Computed values

SrWO3 (space group Pm-3m, No. 221); optB88-vdW (remark: doubtful: it includes the strain energy of another functional's geometry); ΔH_f -2.79 eV atom⁻¹